Calculated properties

We ran PBEsol on tetragonal TiLi$_2$MgS$_4$ (space group I$\bar{4}$2m, No. 121) and found that its electron effective mass m* is 1.13 m0.
We ran rVV10 on orthorhombic C$_6$H$_2$F$_2$N$_2$O (space group P2$_1$2$_1$2$_1$, No. 19) and found that its electron effective mass m* is 4.24 m0.